Computed values

Crystal & Case & Method & Remark & Lower limit of log10 r_uptake(Mo(110)) − log10 r_uptake(SiOCH) at 150 °C & Lower limit of log10 r_uptake(Mo(110)) − log10 r_uptake(SiOCH) at 250 °C & Lower limit of log10 r_uptake(Mo(110)) − log10 r_uptake(SiOCH) at 350 °C & Upper bound of log_10(r_Mo(110)/r_SiOCH), r = uptake rate, at 150 °C & Upper bound of log_10(r_Mo(110)/r_SiOCH), r = uptake rate, at 250 °C & Upper bound of log_10(r_Mo(110)/r_SiOCH), r = uptake rate, at 350 °C \\
\hline
uncovered Mo(110) compared with a SiOCH surrogate, methylated amorphous SiO2 carrying 2.8 Si-bound CH3 and 1.4 OH per nm² & initial uptake of tricarbonyl(cycloheptatriene)molybdenum with no inhibitor, precursor supplied at 10 Pa & transition-state theory on rev-vdW-DF2//r²SCAN+rVV10 (no better than guessing on published processes) & this method missed its lab check on sticking probabilities; first steps on ideal surfaces, not a film's selectivity; one patch of a glass that a learned potential made; the limits are for a further step that takes 1 s or no time; the slab may have a lower form; this approach missed its lab check on selectivity; uptake on Mo(110) may be too high; uptake on SiOCH may be too low & 8.4 & 8.1 & 7.8 & 14.7 & 15.5 & 14.4 \\